Calculated properties

A substitutionally disordered alloy of Hg$_{0.971}$Sr$_{0.029}$Se (F$\bar{4}$3m) was studied in hybrid DFT (HSE06), where its calculated energy band gap equals 0.00 eV.

A substitutionally disordered alloy of ZrSe$_{0.75}$S$_{2.25}$ (P2$_{1}$/m) was studied in hybrid DFT (HSE06), where its calculated energy band gap equals 1.78 eV.

VO2 (Pnma) was studied in r2SCAN+U, where its calculated energy band gap equals 0.74 eV. Experiment gives VO2 (P21/c) a band gap of 0.6 eV.

Within hybrid DFT (HSE06), a substitutionally disordered alloy of AgInTeSe (I$\bar{4}$2d) is found to have a calculated energy band gap of 0.89 eV.